crystal & space group & case & theory & mean density of states in a window of roughly ±0.4 eV centred on EF [states/eV per atom] \\
\hline
CuZr2As4 & P-4m2, no. 115 & neutral Kr interstitial (Kr(i)), 28-atom supercell & HSE06 hybrid DFT & 0.222 \\